DFT results

Compound  Theory  Remark  Em(Cl_i) along [1-10], interstitial or interstitialcy [eV]  Em(Cl_i) along [33-1], interstitial or interstitialcy [eV]
Cl diffusion along the Σ19 (116)[1-10] symmetric tilt grain boundary in bcc Mo  RPBE  the same calculation in r2SCAN missed its lab check  1.18  2.98